Calculated properties

DFT-LDA gives triclinic SrCaIn2Al2TeSe7 (P1) (remark: doubtful: it includes the strain energy of another functional's geometry) an energy of mixing from SrCaIn2Al2Te8 and SrCaIn2Al2Se8 in the P422 structure of 7.332 meV/atom.
M06-SX gives monoclinic SrCaIn2Al2Te4Se4 (P2) (remark: doubtful: it includes the strain energy of another functional's geometry) an energy of mixing from SrCaIn2Al2Te8 and SrCaIn2Al2Se8 in the P422 structure of 22.65 meV/atom.